With RPBE on r2SCAN geometries, we obtain for a zinc dopant on a molybdenum site in Mo3Al [Pm-3n] (remark: not checked against measurements) a solution energy (against bulk Zn and bulk Mo) of 1.58 eV. With HSE06 on r2SCAN geometries, we obtain for an extra Ir atom in amorphous MgAl2O4 (charge -1, Fermi level at mid-gap, mean over cells' lowest sites) (remark: not checked against measurements; a learned potential made the glass) a solution energy (against a free Ir atom) of -1.24 eV. Calculations on a rhodium dopant on a cobalt site in CoSi2 [Fm-3m] (element-rich limits at μi = μi(pure element) or where a vacancy formation energy reaches zero, other compounds neglected) with RPBE on r2SCAN geometries (remark: not checked against measurements) yield a solution energy (Co-rich, Rh from bulk Rh) of -0.04 eV and a solution energy (Si-rich, Rh from bulk Rh) of -1.28 eV. With DFT-r2SCAN, we obtain for Re on Ir's site in IrSi [Pnma] (remark: not checked against measurements) a solution energy (against bulk Re and bulk Ir) of 1.46 eV. With r2SCAN+rVV10, we obtain for one N2 molecule in amorphous Nb2O5 (at one cell's lowest site, centred 2.4 Å from the nearest atom of the undisturbed glass, closest contact N to O 2.61 Å) (remark: not checked against measurements; a learned potential made the glass) a solution energy (from the free gas, negative if bound) of -0.04 eV and a zero-point correction to the solution energy of 0.06 eV. With RPBE on r2SCAN geometries, we obtain for a potassium dopant on an aluminum site in CuAl2 [I4/mcm] (element-rich limits at μi = μi(pure element) or where a vacancy formation energy reaches zero, other compounds neglected) (remark: not checked against measurements) a solution energy (Cu-rich, K from bulk K) of 2.42 eV and a solution energy (Al-rich, K from bulk K) of 2.64 eV. Calculations on manganese on a lattice site in W [Pm-3n] (lowest-energy inequivalent site) with optB86b-vdW on r2SCAN geometries (remark: not checked against measurements) yield a solution energy (against bulk Mn) of 0.22 eV. With DFT-r2SCAN, we obtain for an indium dopant on a titanium site in RuTi [Pm-3m] (remark: not checked against measurements) a solution energy (against bulk In and bulk Ti) of 1.27 eV. Calculations on a molybdenum dopant on a niobium site in NbB2 [P6/mmm] with optB86b-vdW on r2SCAN geometries (remark: not checked against measurements) yield a solution energy (against bulk Mo and bulk Nb) of 1.39 eV. Calculations on interstitial sodium in Pd2Si [P-62m] with PBEsol on r2SCAN geometries (remark: not checked against measurements) yield a solution energy (against bulk Na) of 1.52 eV. Calculations on an iron dopant on a nitrogen site in NbN [P-6m2] with optB86b-vdW on r2SCAN geometries (remark: not checked against measurements) yield a solution energy (against bulk Fe and N2) of 8.24 eV. Calculations on interstitial chlorine in Mo3Si [Pm-3n] (minimum-energy position, for HCl decomposing to dissolved Cl and free H2) with PBEsol on rescaled r2SCAN geometries (remark: not checked against measurements) yield a solution energy (without zero-point energy) of 8.10 eV and a solution energy (with zero-point energy from r2SCAN) of 8.12 eV. Calculations on interstitially incorporated Ga in amorphous Ta50N32O18 (relaxed from the largest voids, site-averaged) with RPBE on r2SCAN geometries (remark: not checked against measurements; a learned potential made the glass) yield a solution energy (against bulk Ga) of 1.09 eV. Calculations on a silver dopant on a tantalum site in Ta5N6 [P6_3/mcm] (lowest-energy inequivalent site) with optB86b-vdW on r2SCAN geometries (remark: not checked against measurements) yield a solution energy (against bulk Ag and bulk Ta) of 3.95 eV. Calculations on one N2 molecule in SnO2 with an amorphous structure (at the minimum-energy site of one simulation cell, centre 2.13 Å from the closest atom of the guest-free glass, closest contact N···Sn = 2.26 Å) with PBE0-D3(BJ) on r2SCAN+rVV10 geometries (remark: not checked against measurements; a learned potential made the glass; for the intact gas, which may also react with the glass) yield a solution energy (from the free gas, negative if bound) of 2.05 eV. With optB86b-vdW on r2SCAN geometries, we obtain for an iridium dopant on a nitrogen site in VN [P-6m2] (element-rich limits at μi = μi(pure element) or where a vacancy formation energy reaches zero, other compounds neglected) (remark: not checked against measurements; may not be converged with the cell's size) a solution energy (V-rich, Ir from bulk Ir) of 7.24 eV and a solution energy (N-rich, Ir from bulk Ir) of 9.97 eV. Calculations on densified a-SiO2 with one extra Ir atom (q = +3, EF = Eg/2 above the VBM, average of the lowest-energy sites of all cells) with r2SCAN+rVV10 on r2SCAN geometries (remark: not checked against measurements; the glass is a bond-switching model) yield a solution energy (against bulk Ir) of 10.12 eV and a solution energy (against a free Ir atom) of 2.54 eV. With optB86b-vdW on r2SCAN geometries, we obtain for a hafnium dopant on a silicon site in NiSi2 [Fm-3m] (element-rich limits at μi = μi(pure element) or where a vacancy formation energy reaches zero, other compounds neglected) (remark: not checked against measurements) a solution energy (Ni-rich, Hf from bulk Hf) of -0.44 eV and a solution energy (Si-rich, Hf from bulk Hf) of 0.05 eV. Calculations on interstitially incorporated Rh in amorphous Al2SiO5 (q = +2, EF = Eg/2 above the VBM, average of the lowest-energy sites of all cells) with r2SCAN+rVV10 on r2SCAN geometries (remark: not checked against measurements; a learned potential made the glass) yield a solution energy (against bulk Rh) of 3.76 eV and a solution energy (against a free Rh atom) of -2.03 eV. With optB86b-vdW on r2SCAN geometries, we obtain for a gallium dopant on a silicon site in TiSi [Pnma] (remark: not checked against measurements) a solution energy (against bulk Ga and bulk Si) of 0.58 eV. Calculations on interstitial F in V2N [P-31m] (most stable site, F next to 6 V and 8 N, F taken from F2 gas) with PBEsol on rescaled r2SCAN geometries (remark: not checked against measurements) yield a solution energy (without zero-point energy) of -0.07 eV and a solution energy (with zero-point energy from r2SCAN) of -0.05 eV. With PBEsol on r2SCAN geometries, we obtain for an iron dopant on an aluminum site in AuAl2 [Fm-3m] (remark: not checked against measurements) a solution energy (against bulk Fe and bulk Al) of 1.80 eV. Calculations on K on Ti's site in TiB2 [P6/mmm] (rich limits set by the pure elements or spontaneous vacancies, ignoring other compounds) with optB86b-vdW on r2SCAN geometries (remark: not checked against measurements; may not be converged with the cell's size) yield a solution energy (Ti-rich, K from bulk K) of 9.13 eV and a solution energy (B-rich, K from bulk K) of 5.84 eV. Calculations on a cadmium dopant on a titanium site in TiTaN2 [I4_1/amd] (atomically ordered alloy) with PBEsol on r2SCAN geometries (remark: not checked against measurements) yield a solution energy (against bulk Cd and bulk Ti) of 5.70 eV.